First-principles data

When C<sub>8</sub>H<sub>9</sub>NOS (P-1) is calculated with HSE06+D3, the calculated smallest direct gap is 4.597 eV. We ran HSE06 on TiMo<sub>3</sub>Se<sub>2</sub>Te<sub>6</sub> (P3m1) and found that its density of states within about 0.4 eV of the Fermi level is 0.114 states/eV per atom. We ran r²SCAN on Ti<sub>3</sub>TaSn<sub>2</sub> (P-3m1) and found that its density of states within about 0.2 eV of the Fermi level is 0.695 states/eV per atom, its shear modulus (Hill average) is 55.88 GPa, its Young's modulus (Hill average) is 147.4 GPa, its elastic constant C11 is 216.3 GPa, its elastic constant C12 is 110.1 GPa and its elastic constant C13 is 83.68 GPa. We ran HSE06@PBE on CsSrH<sub>3</sub> (Pm-3m) (ε_[001] = +1%, uniaxial) and found that its calculated smallest direct gap is 3.793 eV. When SrAlO<sub>3</sub> (Pm-3m) is calculated with r²SCAN, the density is 4.933 g/cm³, the mean distance to the nearest neighbour is 2.056 Å, the lattice constant a is 3.797 Å and the mean distance from the Al site to its 6 nearest neighbours is 1.898 Å. We ran PBEsol on GeSi<sub>5</sub> (P-3m1) (ε_[0001] = +1%, uniaxial) (remark: without LO-TO splitting) and found that its highest zone-center phonon is 499 cm⁻¹. When Ag<sub>2</sub>CuPO<sub>4</sub> (P1) (ε_[001] = +0.8%, uniaxial) is calculated with PBEsol, the calculated smallest direct gap is 0.955 eV. We ran PBEsol on BaGeO<sub>3</sub> (R-3m) (at the lattice parameters of BaSiO<sub>3</sub>) and found that its elastic constant C33 is 445.5 GPa, its elastic constant C44 is 76.88 GPa, its Poisson's ratio (Hill average) is 0.290, its longitudinal speed of sound in a polycrystal is 6.666 km/s, its transverse speed of sound in a polycrystal is 3.626 km/s and its elastic Debye temperature is 530.9 K.